First-principles data

crystal & symmetry & functional & κ_L along a at 300 K (BTE, r2SCAN) [W/mK] & κ_lat,b (300 K, BTE, r2SCAN) [W/mK] & lattice thermal conductivity κ_L in the c direction at 300 K from the phonon BTE with the r2SCAN functional [W/mK] & cutoff MFP giving half of the total lattice thermal conductivity at 300 K by the BTE with the r2SCAN meta-GGA [nm] & average lattice thermal conductivity κ_L at 300 K without isotope scattering (Boltzmann transport equation, r2SCAN) [W/mK] & relative weight of four-phonon processes in the scattering of heat-conducting phonons at 300 K (r2SCAN Boltzmann transport) [%] \\
\hline
Ca₃(BO₃)P & #194 & r2SCAN+rVV10 & 3.63 & 3.63 & 4.14 & 15.1 & 3.87 & 10.1 \\
ordered SrSe₀.₂₅S₀.₇₅ & #12 & r2SCAN+rVV10 & 7.55 & 8.11 & 6.76 & 45.0 & 7.56 & 7.0 \\
AgMgGaTe3 & Cm & r²SCAN & 1.95 & 2.69 & 1.98 & 82.6 & 2.22 & 24.6 \\
Ca₂PCl & #166 & r2SCAN+rVV10 & 3.22 & 3.22 & 2.00 & 7.7 & 2.87 & 26.2 \\